First-principles data

Compound  Space group  experiment  Theory  Result
HfZr2Se6  P-3m1  -  r2SCAN  net magnetic moment μ 0.00 μ_B/atom
KAg9Al2  I4_1/amd  -  HSE06  calculated electronic band gap 0.00 eV
Ti10Sn3Sb3  P-62m  -  PBEsol  net magnetic moment μ 0.00 μ_B/atom
SbAsSe3  P21/c  -  r2SCAN+rVV10  net magnetic moment μ 0.00 μ_B/atom
ordered FeGa0.25Al0.75  Pmmm  -  r2SCAN+DMFT at 600 K with a fixed double counting  share of the density of states projected onto magnetic ions at the poorer gap edge in dynamical mean-field theory (0 if there is no gap or a wide band sets it) 0.00 %
BaSr2Y2Cu2PtO10  Cm  -  r2SCAN+U+rVV10  K_0 121 GPa
CuGa3P2Se2  P-4m2  -  r2SCAN  formation enthalpy -0.54 eV/atom
TiV5  C2/m  -  PBEsol  density 6.21 g/cc; formation energy with respect to competing phases 43 meV atom⁻¹; DOS at the Fermi level 1.82 per eV per atom
KSmO2  R-3m  density = 5.43 g/cm³ (α-NaFeO2 type, powder, directly measured, not X-ray density)  r2SCAN  density 5.39 g/cc; formation energy with respect to competing phases -129 meV atom⁻¹
Li3Zn3Ti6O16  P2_1  -  r2SCAN+U  calculated smallest valence-to-conduction band separation at the same k-point 0.77 eV
TaBeGa  P6_3/mmc  -  r2SCAN  net magnetic moment μ 0.00 μ_B/atom
MgCoZn  P4_122  -  r2SCAN  calculated electronic band gap 0.00 eV